First-principles data

DFT (r2SCAN) predicts that a Ga atom (bonded to 4 O; 3.07 Å from the defect) at interstitial H (charge -1; as H on metal; nearest metals Ga at 1.7 Å, Zn at 1.7 Å, Zn at 2.8 Å, Ga at 3.1 Å and Zn at 3.2 Å) in amorphous-phase InGaZnO4 (remark: such values missed their lab check; a learned potential made the glass; usually not the lowest form at this charge) has a ⁷¹Ga quadrupole coupling C_Q (eQV_zz/h) of 18.1 MHz and an EFG tensor asymmetry of 0.62.